Simulation summary

crystal	symmetry	case	method	tensile surface stress averaged over directions [N/m]
(100) cubic Zn3BeSe4 surface	P-43m	outermost layer half a layer of Zn, subsurface 2 Se	r2SCAN	-0.3
(0001) hexagonal PtZn2Ga surface	P6_3/mmc	outermost layer Zn, subsurface PtGa	r2SCAN	1.1
(110) orthorhombic Y4Mg2C surface	Cmmm	outermost layer half a layer of Y, subsurface Mg	r2SCAN	0.6
(110) cubic Fe3Ir surface	Fm-3m	outermost layer Fe3Ir, subsurface Fe3Ir	r2SCAN	2.6
(21-30) wurtzite cadmium sulfide surface	P6_3mc	outermost layer CdS, subsurface CdS	r²SCAN+rVV10	0.1
(101) stannite copper zinc germanium sulfide surface	-	outermost layer half a layer of Zn, subsurface S	r2SCAN	-0.4
(10-12) hexagonal LuCuSi surface	P6_3/mmc	outermost layer CuSi, subsurface 2 Lu	r2SCAN	1.5
(210) orthorhombic dinickel silicide surface	Pnma	outermost layer NiSi, subsurface Ni	r2SCAN	3.5
(11-1) monoclinic BiMoO4F surface	C2/m	outermost layer O, subsurface Mo, O and 2 O	r2SCAN	0.1
MoB	I41/amd	(101) surface, ending in Mo over B and Mo	r2SCAN	3.9
(110) full-Heusler Ni2MnGe surface	-	outermost layer Ni2MnGe, subsurface Ni2MnGe	r2SCAN	2.9
LaIr2GaSi	P4/nmm	(112) surface, ending in Si over Ir	r2SCAN	1.7
ScGa2	Cmmm	(110) surface, ending in half a plane of Ga over Ga and Sc	r2SCAN	1.5
(100) orthorhombic Sc6Ni5 surface	Immm	outermost layer Sc6Ni5, subsurface Sc6Ni5	r2SCAN	1.6
Pd5ZnP	P4/mmm	(101) surface, ending in half a plane of Pd over Pd and Pd	r2SCAN	1.8
(100) monoclinic Y3BiO3 surface	C2/m	outermost layer O, subsurface YBi	r2SCAN	1.2
(101) tetragonal Mn7ZnN2 surface	P4/mmm	outermost layer half a layer of MnZn, subsurface Mn2N	r2SCAN	1.3
(001) orthorhombic HfCoSi surface	Pnma	outermost layer Hf, subsurface Si	r2SCAN	1.2
(100) monoclinic Ni3P2 surface	C2/m	outermost layer half a layer of Ni, subsurface P	r2SCAN	-0.8
(10-10) β-copper(I) iodide surface	P6_3mc	outermost layer CuI, subsurface CuI	r²SCAN+rVV10	0.0
(001) orthorhombic MnIr6Al5 surface	Cmmm	outermost layer half a layer of MnAl2, subsurface 3 Ir	r2SCAN	3.5
(111) cubic HfGe surface	Fm-3m	outermost layer half a layer of Hf, subsurface Ge	r2SCAN	-0.2
(100) bismuth-IV surface	-	outermost layer Bi, subsurface 2 Bi	r²SCAN+rVV10	0.2
(01-1) triclinic C2H16N4O18P2U2 surface	P-1	outermost layer O, subsurface OHN	r²SCAN+rVV10	0.1